Calculated properties

DD-r2SCANH with spin-orbit coupling predicts that K2PtTe2 [Immm] has a theoretical energy gap of 1.75 eV.
HSE06 gives LiDyTi2O6 [R3] (remark: 4f levels left out) a theoretical minimum vertical gap between the valence and conduction bands of 4.83 eV.
a fit to the RPA's screening (on r2SCAN's bands) gives KNa2BP2 [P4_2/mnm] an inverse screening length of 1.09 Å⁻¹.
r2SCAN gives NdRu2BeC [Cmcm] an average volume per atom of 14.7 A^3/atom.
r2SCAN+D4 with independent particles and r2SCAN+D4's gap, where absorption reaches 1 per μm predicts that SbSI [C2/m] (gap: own, wavelength: 589, thickness: 500) (remark: by direct transitions alone, 0.22 eV above the indirect gap) has a photon energy at which the absorption coefficient reaches 1 μm⁻¹ of 1.88 eV.
r2SCAN gives La2Ga2Br [P6_3/mmc] a r2SCAN plasma frequency of 2.97 eV, a ρ(300 K) for 8 nm × 8 nm wire from r2SCAN of 59.7 μΩ cm, a Ziman resistivity ρe-ph at T = 77 K (r²SCAN) of 10.03 μΩ cm, a phonon-limited temperature coefficient of resistivity α (r2SCAN, 300 K) of 0.34 % per K, a r2SCAN Drude scattering time τ at 300 K of 11.4 fs and a resistivity ratio of the least conductive to the most conductive direction at the r2SCAN level of 3.16.
r2SCAN+rVV10 gives CsAgHfS3 [Cmcm] a magnetic moment of 0.00 μB per atom.
r2SCAN gives AgGaSeS [I2_12_12_1] an electron effective mass of 0.15 mₑ.
AMSET (r2SCAN's bands fitted to HSE06's, with spin-orbit coupling) gives Li2MgS2 [P-3m1] (temperature: 300, bands: hse06, carriers: holes, doping: 19) an AMSET hole drift mobility at T = 300 K of 20 cm² V⁻¹ s⁻¹, a second-best-axis μp at 300 K computed with AMSET of 7 cm² V⁻¹ s⁻¹, a relative contribution of polar optical phonons to hole scattering in the pure crystal at 300 K of 96 %, a polar optical phonon scattering rate of holes in the pure crystal at 300 K of 102.6 per ps, a μp from AMSET at 300 K and 10¹⁹ holes/cm³ of 22 cm² V⁻¹ s⁻¹ and a p-type conductivity at p = 10¹⁹ cm⁻³ and 300 K (AMSET) of 35 S/cm.
r2SCAN gives CoIrBeSi [F-43m] a crystallographic density Dx of 11.08 g/cm3, a cohesive energy of 5.68 eV/atom and a density of states at the Fermi energy of 0.203 per eV per atom.
an optimally tuned hybrid (PBE-based) gives NaNbO2(OH)2 [Pc] a tuned short-range Fock exchange fraction α of 22.6 % and a position variance ⟨r²⟩ − ⟨r⟩² of the tuning Wannier function of 1.11 Å².
r2SCAN gives Li2ScAl [I4/mmm] a highest Γ-point phonon frequency without LO–TO splitting of 418 cm-1, a minimum optical vibrational frequency of 136 cm-1 and a root-mean-square vibrational frequency of 295 cm-1.
rev-vdW-DF2 predicts that Nb2O4IBr [Pm] has an average volume per atom of 18.4 A^3/atom.
PBEsol gives AgSnSb [P2_13] an average volume per atom of 24.8 A^3/atom.
r2SCAN predicts that Ba2SrSn2O7 [I4/mmm] has a theoretical Kane energy at the minimum direct band gap of 0.00 eV.
r2SCAN+D4 predicts that LiICl4 [P4/n] has a formation energy of -0.91 eV/atom.
PBEsol predicts that BaMgTa2O6 [Fm-3m] has a theoretical energy gap of 0.00 eV.
r2SCAN with spin-orbit coupling predicts that CsBaRhH6 [F-43m] has a valley splitting at the valence band maximum (r2SCAN) of 0.000 meV.
r2SCAN gives Li2AgSn2 [I41/amd] an average volume per atom of 21.0 A^3/atom.
r2SCAN+rVV10 predicts that Na4Au3 [I-43d] has a crystallographic density Dx of 7.01 g/cm3, a ΔE vs. competing phases of 116 meV/atom, a cohesive energy of 2.45 eV/atom and a density of states at the Fermi energy of 0.37 per eV per atom.
PBEsol gives Fe6GaAs [P-6m2] a ρph(300 K) along the most conductive axis of 17.02 μΩ cm, an average phonon-limited current spin polarization of 57 %, an absolute value of the average spin polarisation of the phonon-limited current of 57 % and a maximum current spin polarization in any direction (electron–phonon scattering only) of 68 %.
Slack's formula on r2SCAN's elastic constants predicts that RhAsS [Pmn2_1] has a lattice thermal conductivity at 300 K from the Slack model of 23.4 W/(m·K).
r2SCAN+U predicts that RbLiNiF6 [F-43m] has a crystallographic density Dx of 3.57 g/cm3 and a ΔE vs. competing phases of 85 meV/atom.
an independent-particle absorption spectrum (r2SCAN+rVV10, shifted to HSE06's gap) gives LiAlSn2Sb4 [I-4] a maximum theoretical power conversion efficiency (PCE) of a solar absorber layer 100 nm thick of 15.4 %, a birefringence at a wavelength of 589 nm of 0.306, a refractive index at a wavelength of 589 nm of 4.06 and a theoretical absorption onset relative to the band gap of 0.23 eV.